First-principles data

HSE06 gives the oxygen interstitial in 4H-SiC (4H polytype, charge +1, spin 1/2, about Cs symmetry) a total spin population on the C atoms of 0.87 electrons, a total spin population on the O atoms of 0.05 electrons and a total spin population on the Si atoms of 0.07 electrons.